Simulation summary

revPBE gives the (10-10) surface of Pd2Si (P-62m) (16.8 Å film) a vacuum work function of 4.44 eV. Experiment gives Pd2Si (P-62m) a work function of 5.1 eV (approximate mid-value of reported values).

PBE gives a (110)-oriented surface of Ru₂TaTi (P4/mmm) (8.7 Å film) a vacuum work function of 4.63 eV.

HSE06 predicts that a (100)-oriented surface of Al₂Ru (I4/mmm) (9.4 Å film) has a vacuum work function of 4.16 eV.

revPBE+U predicts that a (010)-oriented surface of CrO₄Ti (Cmmm) (13.0 Å film) has a vacuum work function of 6.35 eV.

PBE gives a (100)-oriented surface of Cu₂Pd₅ (C2/m) (16.4 Å film) a vacuum work function of 4.88 eV.

PBEsol gives a (11-20)-oriented surface of C₃TaW₂ (P-6m2) (7.3 Å film) a vacuum work function of 4.55 eV.

BLYP predicts that a (111) film of Au (about 12 Å thick, with Ni for the outermost Au) has a vacuum work function of 4.33 eV.

PBEsol gives a (001)-oriented surface of beta-tin silicon (4.6 Å film) a vacuum work function of 3.97 eV. In experiments on Si (Fd-3m), the work function is 4.85 eV (single crystal, (001) face, 2x1 reconstructed clean surface).